Simulation summary

[r²SCAN] Al8Ni4Mg (I4/mmm): net spin moment = 0.0 μB per atom
[r²SCAN] cubic perovskite ZrSrO3: shear elastic modulus = 98 GPa, Young modulus = 245 GPa [lab value: ZrSrO3 (perovskite, Pnma): Young's modulus 170 GPa]
[r²SCAN+rVV10] Nd5AlSe4 (I4/m): E_f = -1.8 eV per atom
[r²SCAN] PdBaGe2 (Cmcm): relative spread of the superconducting gap over the Fermi surface (r2SCAN, with any SOC correction) = 35 %, clean-limit London penetration depth (r2SCAN, with any spin-orbit correction) = 60 nm, ξ_0 (clean limit, r2SCAN + any SOC correction) = 102 nm, r2SCAN λ⟨ω²⟩ with spin-orbit correction where applied = 122 meV², logarithmic average phonon frequency ω_log in r2SCAN, including any spin-orbit correction = 10.6 meV
[r²SCAN, with independent particles] ThNiAg (Cmcm): imaginary part of the film's refractive index at 193 nm = 1.92, n (film, λ = 193 nm) = 1.28
[HSE06] SnAl2ZnP4 (I-42m): minimum vertical separation between the two lowest conduction bands near the CBM (HSE06, up to 5 eV) = 0.09 eV
[r²SCAN with independent particles and HSE06's gap, at 589 nm] KSbS2 (C2/c): refractive-index anisotropy Δn at 589 nm (when below the direct energy gap) = 0.698, real part of the refractive index at 589 nm (provided the direct gap exceeds the photon energy) = 2.74
[r²SCAN] Ga3LaSrO7 (Cmm2): net spin moment = 0.0 μB per atom